Computed values

* α-Ga₄GeO₈: r²SCANh ΔE_f -2.05 eV atom⁻¹
* rhombohedral Bi2Te3 in R-3m: r²SCAN+rVV10 lattice contribution to the thermal conductivity at 300 K, maximized over direction (Boltzmann equation, r2SCAN functional) 2.20 W/(m K)
* Ag₂In₂S₃Te in C2: r²SCAN+rVV10 calculated smallest direct band-gap energy E_g,dir 0.72 eV
* Al₃MgNi(001) slab in P4/mmm, no spin: r²SCAN surface formation energy 1.02 J/m2
* CaMn6SiO12 in I41/acd, temperature: 300: r²SCAN+U (remark: without scattering by spins) lattice thermal conductivity along the most conductive direction at 300 K (BTE, r2SCAN+U) 3.39 W/(m K), κ_l,avg (300 K, isotopically pure, BTE, r²SCAN+U) 3.20 W/(m K), κ_L along a at 300 K (BTE, r2SCAN+U) 3.11 W/(m K), r2SCAN+U phonon thermal conductivity in the b direction at 300 K from the Boltzmann transport equation 3.11 W/(m K), κ_L along c at 300 K (r2SCAN+U, phonon BTE) 3.39 W/(m K)
* GeScSi in Cmcm: r²SCAN clean-limit London penetration depth (r2SCAN, with any spin-orbit correction) 42 nm, ξ_0 (clean limit, r2SCAN + any SOC correction) 1260 nm, electron–phonon coupling constant times mean square phonon energy 235 meV², logarithmic average phonon frequency ω_log in r2SCAN, including any spin-orbit correction 19.7 meV
* Ti2N in P4/nmm, spin-orbit: if heavy: r²SCAN with the coupling to phonons electronic heat capacity coefficient calculated with r2SCAN, after any correction for spin-orbit interaction 4.38 mJ/(mol K²)
* Ca(N₃)₂ (calcium diazide) in Fddd: Boltzmann equation in r²SCAN coherence fraction κ_C/(κ_P + κ_C) at 300 K from r2SCAN BTE calculations 22.57 %, ratio of largest to smallest principal lattice thermal conductivity at 300 K from the phonon Boltzmann equation at the r²SCAN level 1.63, lowest directional κ_L at 300 K (r2SCAN, phonon BTE) 1.77 W/(m K), average phonon broadening relative to mode frequency at 300 K from the BTE with the r2SCAN functional 4.65 %, mean phonon thermal conductivity at 300 K calculated with the r2SCAN functional 2.46 W/(m K)
* Mo₃Si₄Y₂ in P2₁/c: r²SCAN atomic volume 16.8 Å³/atom
* Au (gold): r²SCAN absorption length at 30.4 nm (TDDFT) 8.7 nm, absorption length at 58.4 nm (TDDFT) 4.5 nm, reflectance at a wavelength of 30.4 nm from time-dependent density functional theory 2.35 %, reflectance at a wavelength of 58.4 nm from time-dependent density functional theory 21.0 %
* A15 Nb3Al in Pm-3n, (111) surface: r²SCAN WF 3.85 eV
* LiSiS2 in P2/m: HSE calculated smallest direct band-gap energy E_g,dir 2.95 eV, theoretical density 2.18 g/cm³, energy relative to competing phases 46 meV per atom
* KNdO₂ in R3̄m: HSE lattice contribution to the a-axis thermal conductivity at 300 K (HSE06 + BTE) 7.99 W/(m K), b-axis lattice thermal conductivity at 300 K (HSE06, phonon BTE) 7.99 W/(m K), c-axis lattice thermal conductivity at 300 K from the Boltzmann transport equation with HSE06 3.01 W/(m K), phonon mean free path at 50% cumulative lattice thermal conductivity at 300 K (BTE, HSE06) 21.0 nm, isotropic average of κ_l at 300 K in the absence of isotopic disorder (HSE06 Boltzmann transport calculation) 6.41 W/(m K), relative contribution of four-phonon processes to the scattering of heat-carrying modes at 300 K, from the Boltzmann transport equation with HSE06 10.4 %
* bcc Fe in Im-3m, (310) surface: r²SCAN surface formation energy 2.48 J/m2; vs experimental value: Fe (Im-3m): mean surface energy 2.1 J/m² (generally measured just below the melting point)
* Bi₂FeO₆ in P321: r²SCAN+U Fermi-level density of states 0.05 per eV per atom
* GaLaTe₂ in P2₁/m: strained cells' levels (r²SCAN, without spin-orbit coupling) deformation potential Ξ of the conduction band 2.1 eV
* beta-lithium metastannate: r²SCAN bulk modulus B_0 99 GPa
* NiO₁₀S₂V₂ in P1̄: r²SCAN+U shear elastic modulus 49 GPa, modulus of elasticity 122 GPa
* MgRu2P in Cmcm: r²SCAN magnetic moment per atom 0.00 μB per atom
* HoMgIn in P-62m: r²SCAN+rVV10, from the optical spectrum intraband plasma frequency 1.88 eV
* K₆O₇Ti₂ in P2₁/c: r²SCAN magnetic moment per atom 0.00 μB per atom
* Ba2InNbO6 in Fm-3m: evGW0 calculated bandgap energy 5.81 eV
* Ba2CuGa in R3m, gap: HSE06, wavelength: 365, period: 100, width: 30, height: 150: r²SCAN, with independent particles film refractive index at 365 nm 1.54, k_film(365 nm) 1.34
* GaInPt₂ in Pmmn: r²SCAN width of the energy window where the principal components of Re ε differ in sign 0.00 eV, chroma 2, L* 77, a* (+ red, − green) 0.00, CIE 1976 colour parameter b* 2, smallest principal plasma frequency ħω_p 4.83 eV
* Y4SiSe3 in I4/mmm: r²SCAN shear elastic modulus 51 GPa, modulus of elasticity 125 GPa
* Ca₄MgSn₃ in I4/mcm: r²SCAN+rVV10 shear elastic modulus 28 GPa, modulus of elasticity 67 GPa
* Li₂MnS₄Si in I4̄: r²SCAN ΔE_f -1.20 eV atom⁻¹
* Ag₂O₇Ra₄ in P2₁/c: r²SCAN+U 4-phonon to total scattering rate ratio τ_4ph⁻¹/τ_tot⁻¹ for heat-carrying modes (phonon BTE, r2SCAN+U, 300 K) 10.0 %
* wurtz-stannite CZSiS: r²SCAN lattice contribution to the thermal conductivity at 300 K, maximized over direction (Boltzmann equation, r2SCAN functional) 8.53 W/(m K)
* AgFeMo₂O₈(110) slab in P2/c: r²SCAN+U surface formation energy 0.52 J/m2
* tetragonal beta-bismuth trioxide: r²SCAN+rVV10 maximum M_2 (longitudinal acoustic mode) 38.82 10⁻¹⁵ s³/kg, max. Brillouin FOM (n⁷p²/ρv) 860.1 10⁻⁹ m² s/kg, pressure derivative of the average refractive index (dn/dP) 31.20 10⁻³ per GPa, highest photoelastic stress coefficient 9.10 per TPa
* NbGe₂ (niobium digermanide) in P6₂22: r²SCAN theoretical density 8.15 g/cm³, energy relative to competing phases -35 meV per atom, cohesive energy (E_coh) 5.05 eV atom⁻¹, Fermi-level density of states 0.46 per eV per atom; vs experimental value: density 8.2 g/cm³ (CrSi2 type, x-ray density)